Simulation summary

Compound & Symmetry & System & Method & Work function Φ [eV] \\
\hline
CsTa13GaTe4 & Pmmm, no. 47 & (001) face & r2SCAN & 1.1 \\
TaV2O6 & P4_2/mnm, no. 136 & (101) face & r2SCAN & 5.2 \\